Simulation summary

Compound & Symmetry & Case & Theory & Remark & Result \\
\hline
a-Ga2O3 & - & O atom (bonded to 3 Ga; 3.67 Å from the defect) at interstitial H (charge +1; as a hydroxyl; nearest metals Ga at 2.5 Å, Ga at 2.5 Å, Ga at 2.7 Å, Ga at 2.9 Å and Ga at 3.1 Å) & r²SCAN & not checked against measurements; a learned potential made the glass; without the cell's charged background, about 0.2 eV higher per unit of positive charge; with the core hole its sign may differ & initial-state O 1s binding energy relative to the average for oxygen in the defect-free film 0.56 eV; O 1s binding energy shift in the initial-state approximation, relative to the same atom without the defect 0.26 eV \\
amorphous In-Ga-Zn oxide (In:Ga:Zn = 1:3:6) & - & O atom (bonded to 3 In; to 3 In and 1 Zn without the defect; 3.19 Å from the defect) at interstitial H (charge +1; as a hydroxyl; nearest metals Zn at 2.3 Å, Zn at 2.4 Å, Zn at 2.5 Å, Zn at 2.6 Å and In at 2.8 Å) & r²SCAN & such values missed their lab check; a learned potential made the glass; includes a lasting rearrangement of the glass & ¹⁷O quadrupolar coupling constant C_Q 4.60 MHz; quadrupole asymmetry parameter η 0.62 \\
on Ru(10-11), the step SiH3OC(CH3)(CHC(CH3)(O))(a) → acac(a) + SiH3(a) & - & acac: acetylacetonate & RPBE//rev-vdW-DF2 & a lower, chelated state may have been missed; the path may rise further; it probably has a faster way to split; only an estimate, as no saddle converged & forward activation barrier from the adsorbed reactant 0.14 eV \\
GaAs & F-43m & ordered alloy with Bi substituting for 1 of 8 As atoms, neutral Ga8As7Bi supercell, space group F-43m, (111)[11-2] shear, all other stress components relaxed & RPBE & - & Cauchy shear stress at 21% shear strain 3.98 GPa; Cauchy shear stress at 24.5% shear strain 4.22 GPa; Cauchy shear stress at 28% shear strain 4.26 GPa; Cauchy shear stress at 31.5% shear strain 4.14 GPa \\